Simulation summary

GGA-PBE predicts that SnSiC2 [P63mc] (uniaxial strain ∥ [0001]: -1.5%) (remark: without LO-TO splitting) has an ω_max(Γ) of 877 1/cm.